Simulation summary

Compound & System & Theory & Remark & Result \\
\hline
one Cr adatom on free-standing 1L 1H-MoS2 with one substitutional Re (Re_Mo) & where it lands, in a periodic sheet of 81 atoms & r²SCAN+rVV10 & - & HOMO level, with the atom-side vacuum level as zero -4.42 eV; E_LUMO vs. vacuum level on the side with the atom -4.16 eV \\
amorphous In-Ga oxide (In:Ga = 3:1) & O vacancy (charge +1) & r²SCAN & not checked against measurements; a learned potential made the glass; such forms are almost never the stable ones; most sites may ionize in a larger cell & site-averaged root-mean-square width of the overall ESR hyperfine envelope from In, Ga and H nuclei (15 sites) 157.3 mT; narrowest overall EPR linewidth (standard deviation) from In, Ga and H hyperfine interactions across 15 sites 61.4 mT; second-moment width √M2 of the whole EPR spectrum from In, Ga and H hyperfine couplings (highest of 15 sites) 547.3 mT; 1σ dispersion across 15 sites of the root-mean-square width of the complete electron paramagnetic resonance spectrum from In, Ga and H hyperfine couplings 128.9 mT \\